PBEsol predicts that the band of the O-H stretch of OH bonded to Hf (one mode per cell) at the reacting site before the step O-H* + RuCp2 → O-Ru(C5H5)* + CpH on hydroxylated monoclinic HfO2(-111) with terminal and bridging OH densities of 2.3 and 2.3 nm⁻² respectively (cell area 1.3 nm²) (remark: not checked against measurements; rough, from few k-points) has a per-cell infrared absorption intensity summed over x and y in the surface plane of 8.7 km/mol.

PBEsol predicts that the band of the scissor of GeH2 bonded to C and Si (mixed with the rock of CH3 bonded to Ge; one mode per cell) at the reacting site after the step GeH3CH3(g) → GeH2CH3* + H* (at the two atoms of one dimer (bare Si and bare Si)) on clean (2 × 1) Si(001) surface (cell area 2.4 nm²) (remark: not checked against measurements; the product may have lower forms) has an out-of-plane IR intensity per cell of 0.5 km/mol.

r2SCAN+rVV10 predicts that the band of the C-H stretch of CH2 bonded to two C (the higher in wavenumber of 2 such; one mode per cell) at the reacting site after the step Ru(chd)(CO)3 → Ru(chd)(CO)2* + CO (chd = 1,3-cyclohexadiene) on hydroxylated (101) face of α-cristobalite SiO2 with 4.9 OH nm⁻² present as single silanols (cell area 1.6 nm²) (remark: not checked against measurements; the product may have lower forms) has an out-of-plane IR intensity per cell of 0.9 km/mol.

PBEsol gives the band of the antisymmetric N-H stretch of NH2 bonded to Si (one mode per cell) at the reacting site after the step N-H* + Hf(NMe2)4 → N-Hf(NMe2)3* + HNMe2 on (0001)-oriented β-Si3N4 with 6.0 NH2 and 6.0 NH surface species per nm² (cell area 1.5 nm²) (remark: not checked against measurements; the product may have lower forms; rough, from few k-points) a per-cell infrared absorption intensity summed over x and y in the surface plane of 19 km/mol.

r2SCAN+rVV10 predicts that the band of the O-H stretch of hydrogen-bonded OH bonded to Si (9 modes per cell) at the reacting site before the step O-H* + MoO2Cl2 → O-MoO2Cl* + HCl on 4H-SiC(0001) passivated with one OH group per surface silicon (cell area 1.0 nm²) (remark: not checked against measurements; an idealized termination) has an out-of-plane IR intensity per cell of 100 km/mol.

PBEsol predicts that the band of the antisymmetric Si-B stretch of BH2 bonded to two Si (mixed with the motion of the slab's own bonds; one mode per cell) at the reacting site after the step B2H6(g) → BH3* + BH3(g) (at the two atoms of one dimer (bare Si and bare Si)) on (2×1)-reconstructed Si0.25Ge0.75(001) surface terminated with hydrogen except at the reaction site (cell area 2.5 nm²) (remark: not checked against measurements; the product may have lower forms; rough, from few k-points) has a per-cell infrared absorption intensity summed over x and y in the surface plane of 53 km/mol.

rev-vdW-DF2 predicts that the band of the antisymmetric C-H stretch of CH3 bonded to N (the 2nd highest in wavenumber of 3 such; 7 modes per cell) at the reacting site after the step Ta(NMe2)5 → Ta(NMe2)4* + NMe2* on Ru(0001) with no preadsorbed species (cell area 1.0 nm²) (remark: not checked against measurements; the product may have lower forms) has an out-of-plane IR intensity per cell of 26 km/mol.

r2SCAN+rVV10 predicts that the band of the C-H stretch of CH3 bonded to N (the lower in wavenumber of 2 such; 2 modes per cell) at the reacting site before the step NMe2* + H* → HNMe2 (earlier: HNMe2 dissociates at a bond to H) on bare Mo(110) (1.1 nm² cell) (remark: not checked against measurements) has an out-of-plane IR intensity per cell of 12 km/mol.

rev-vdW-DF2 gives the band of the O-H stretch of OH bonded to two Zn (one mode per cell) at the reacting site after the step O-H* + O-SiH2(NHtBu)* → (O)2SiH2* + tBuNH2 (earlier: SiH2(NHtBu)2 binds at O-H and loses NHtBu as tBuNH2) on amorphous InGaZnO4 slab bearing 6.9 OH per square nanometer of surface (cell area 1.2 nm²) (remark: not checked against measurements; one small patch, and a learned potential made the glass; the product may have lower forms) an out-of-plane IR intensity per cell of 23 km/mol.

rev-vdW-DF2 predicts that the band of the S-H stretch of weakly hydrogen-bonded SH2 bonded to Zn (the highest in wavenumber of 4 such; one mode per cell) on (110) face of zinc-blende ZnS covered with one H2S per outermost zinc atom, with one in three molecules dissociated into SH and H (cell area 1.2 nm²) (remark: not checked against measurements) has an out-of-plane IR intensity per cell of 16 km/mol.

PBEsol gives the band of the C-C stretch of CH bonded to two C and W (mixed with the bend of CH bonded to two C and W; the higher in wavenumber of 2 such; 2 modes per cell) at the reacting site after the step RuCp2 → Ru(C5H5)* + C5H5* on W(110) with no preadsorbed species (cell area 1.1 nm²) (remark: not checked against measurements; the product may have lower forms) an out-of-plane IR intensity per cell of 0.1 km/mol.

rev-vdW-DF2 gives the band of the antisymmetric deformation of CH3 bonded to C (2 modes per cell) at the reacting site after the step EtSH → SEt* + H* (EtSH dissociates at a bond to H) on Cu(111) with no preadsorbed species (cell area 0.9 nm²) (remark: not checked against measurements; the product may have lower forms) an out-of-plane IR intensity per cell of 6.4 km/mol.

PBEsol predicts that the band of the symmetric C-H stretch of CH3 bonded to Si (2 modes per cell) at the reacting site after the step SiMe3Cl → SiMe3* + Cl* on adsorbate-free (0001) surface of the α polymorph of Al2O3 (cell area 1.4 nm²) (remark: not checked against measurements; other bonds also changed, which the equation doesn't show; the product may have lower forms; rough, from few k-points) has a per-cell infrared absorption intensity summed over x and y in the surface plane of 24 km/mol.

PBEsol gives the band of the bend of OH bonded to two La (the highest in wavenumber of 3 such; one mode per cell) at the reacting site before the step O-H* + HfCl4 → O-HfCl3* + HCl on hydroxyl-covered (0001) facet of hexagonal-phase La2O3 (10.0 OH/nm²) (cell area 1.2 nm²) (remark: not checked against measurements; one of several forms of this termination; rough, from few k-points) a per-cell infrared absorption intensity summed over x and y in the surface plane of 220 km/mol.

rev-vdW-DF2 predicts that the band of the Mo-C stretch of C bonded to Mo and O (one mode per cell) at the reacting site after the step Mo(CO)6 → Mo(CO)5* + CO* on Al(111) with no preadsorbed species (cell area 1.1 nm²) (remark: not checked against measurements; the product may have lower forms) has an out-of-plane IR intensity per cell of 0.8 km/mol.

PBEsol gives the band of the rock of NH2 bonded to Ga (mixed with the wag of NH2 bonded to Ga and Hf; twist of NH2 bonded to Ga and Hf; the higher in wavenumber of 2 such; one mode per cell) at the reacting site after the step N-H* + HfCl4 → N-HfCl3* + HCl on GaN(10-10) with 1 ML NH2 atop surface Ga and 1 ML H atop surface N (one per site) (cell area 1.0 nm²) (remark: not checked against measurements; the product may have lower forms; rough, from few k-points) a per-cell infrared absorption intensity summed over x and y in the surface plane of 79 km/mol.

PBEsol gives the band of the antisymmetric deformation of CH3 bonded to Si (mixed with the umbrella of CH3 bonded to N; 6 modes per cell) at the reacting site after the step SiMe3(NMe2) → SiMe3* + NMe2* on bare p(2x2) Ge(100) slab with buckled Ge–Ge dimers (cell area 1.3 nm²) (remark: not checked against measurements; the product may have lower forms) an out-of-plane IR intensity per cell of 2.4 km/mol.

rev-vdW-DF2 gives the band of the antisymmetric Pt-C stretch of CH3 bonded to Pt (one mode per cell) at the reacting site after the step Pt(MeCp)Me3 → Pt(MeCp)Me2* + Me* on bare Ir(111) (1.0 nm² cell) (remark: not checked against measurements; other bonds also changed, which the equation doesn't show; the product may have lower forms) an out-of-plane IR intensity per cell of 0.2 km/mol.

r2SCAN+rVV10 gives the band of the antisymmetric deformation of CH3 bonded to N (3 modes per cell) at the reacting site after the step SiMe3(NMe2) → SiMe3* + NMe2* on bare GaAs(110) (1.4 nm² cell) (remark: not checked against measurements; the product may have lower forms) an out-of-plane IR intensity per cell of 2.4 km/mol.